Calculated properties

According to DFT (PBEsol), C_Si^0 (site 1 of 3) in 6H-SiC (48-atom cell) has an average outward relaxation of the first-neighbor shell around the defect of -0.194 Å and a maximum change in position of a host atom of 0.227 Å. According to rev-vdW-DF2, V_Cr^0 in GeCrTe3 (R-3) (30-atom cell) has an average outward relaxation of the first-neighbor shell around the defect of 0.082 Å and a maximum change in position of a host atom of 0.110 Å. According to DFT (PBE), P_Ru^0 in Ru2LaP2 (I4/mmm) (25-atom cell) has an average outward relaxation of the first-neighbor shell around the defect of 0.103 Å and a maximum change in position of a host atom of 0.622 Å. At the DFT (PBE) level, a neutral Si vacancy (site 1 of 6) in SnSi3Ge4 (P3m1) (48-atom cell) shows an average outward relaxation of the first-neighbor shell around the defect of -0.261 Å and a maximum change in position of a host atom of 0.307 Å. At the DFT (PBE) level, V_Li^0 (6-fold site) in Li3As (P6/mmm) (32-atom cell) shows an average outward relaxation of the first-neighbor shell around the defect of -0.094 Å and a maximum change in position of a host atom of 0.288 Å. According to DFT (PBE), a neutral Cd vacancy (site 2 of 2) in CdZn2O3 (P3m1) (36-atom cell) has an average outward relaxation of the first-neighbor shell around the defect of 0.071 Å and a maximum change in position of a host atom of 0.240 Å. According to DFT (PBEsol), V_Zn^0 in ZnMgO2 (Cmmm) (32-atom cell) has an average outward relaxation of the first-neighbor shell around the defect of 0.261 Å and a maximum change in position of a host atom of 0.346 Å. According to DFT (PBEsol), V_Hf^0 in TiHf2N3 (I4/mmm) (30-atom cell) has an average outward relaxation of the first-neighbor shell around the defect of 0.086 Å and a maximum change in position of a host atom of 0.138 Å. At the DFT (PBE) level, V_In^0 (site 3 of 4) in GaIn2N3 (P3m1) (36-atom cell) shows an average outward relaxation of the first-neighbor shell around the defect of 0.180 Å and a maximum change in position of a host atom of 0.287 Å. At the r2SCAN meta-GGA level, In_Sb^0 in GaAlIn2As3Sb (Pm) (32-atom cell) shows an average outward relaxation of the first-neighbor shell around the defect of -0.026 Å and a maximum change in position of a host atom of 0.437 Å. At the DFT (PBEsol) level, a neutral Al vacancy (site 2 of 2) in AlGaN2 (P3m1) (32-atom cell) shows an average outward relaxation of the first-neighbor shell around the defect of 0.205 Å and a maximum change in position of a host atom of 0.216 Å. At the DFT (PBE) level, Mn_Al^0 in AlMn2Nb (Fm-3m) (32-atom cell) shows an average outward relaxation of the first-neighbor shell around the defect of -0.073 Å and a maximum change in position of a host atom of 0.073 Å. At the DFT (PBE) level, V_O^0 in rutile SnO2 (24-atom cell) shows an average outward relaxation of the first-neighbor shell around the defect of -0.043 Å and a maximum change in position of a host atom of 0.076 Å. According to PBE+D3(BJ), a neutral Te-on-In antisite in InGa3Te4 (P3m1) (32-atom cell) has an average outward relaxation of the first-neighbor shell around the defect of 0.242 Å and a maximum change in position of a host atom of 1.167 Å. According to DFT (PBE), Si_Ge^0 in GeSi2 (Imm2) (30-atom cell) has an average outward relaxation of the first-neighbor shell around the defect of -0.044 Å and a maximum change in position of a host atom of 0.045 Å. According to r2SCAN meta-GGA, Zr_Hf^0 in TiZrHfN3 (P3m1) (24-atom cell) has an average outward relaxation of the first-neighbor shell around the defect of 0.038 Å and a maximum change in position of a host atom of 0.039 Å.